Calculated properties

## amorphous mixed oxide of indium, gallium and zinc in the atomic proportions 3:1:2, In atom (bonded to 5 O at 2.08 to 2.16 Å), no defects, quench #7
LAK on r²SCAN geometries results
remark: such values missed their lab check, which had only other elements; a learned potential made the glass
C_Q(¹¹⁵In): 203 MHz

## amorphous In-Ga-O with In:Ga = 3:1, In atom (neighbours O at 2.14, 2.20, 2.21, 2.33, 2.41 and 2.48 Å; H at 1.84 Å; nearest metal In at 3.33 Å; 1.84 Å from the defect) at interstitial H (charge -1; as H on metal; nearest metals In at 1.8 Å, In at 2.0 Å, Ga at 2.8 Å, In at 3.0 Å and Ga at 3.7 Å)
LAK on r²SCAN geometries results
remark: such values missed their lab check, which had only other elements; a learned potential made the glass; usually not the lowest form at this charge
C_Q(¹¹⁵In): 209 MHz
EFG asymmetry parameter η: 0.63

## amorphous In-Ga-Zn oxide (In:Ga:Zn = 4:1:1), In atom (bonded to 5 O at 2.06 to 2.21 Å), defect-free, quenched sample 4
LAK on r²SCAN geometries results
remark: such values missed their lab check, which had only other elements; a learned potential made the glass
C_Q(¹¹⁵In): 53 MHz

## amorphous mixed oxide of indium, gallium and zinc in the atomic proportions 2:1:1, In atom (bonded to 5 O at 2.07 to 2.48 Å), no defects, quench #6
HSE06 on r²SCAN geometries results
remark: such values missed their lab check, which had only other elements; a learned potential made the glass; the sign means little, as η is near 1
C_Q(¹¹⁵In): 240 MHz